Calculated properties

Task: estimate the PBEsol on r2SCAN geometries result for an extra Ga atom in amorphous W2N (relaxed from the largest voids, mean over sites) (remark: not checked against measurements; a learned potential made the glass; the glass settled further at some sites).
Answer: insertion energy relative to bulk Ga 0.11 eV

Task: estimate the RPBE//PBE0-D3(BJ) result for the gas-phase reaction Ni(dmap)2 → Ni(dmap)(CH3) + CH3N(CH3)CH2CHO (dmap: 1-dimethylamino-2-propoxide) (remark: not checked against measurements; a ground state's spin is unsure).
Answer: ΔHr(T = 298 K) 166.0 kJ/mol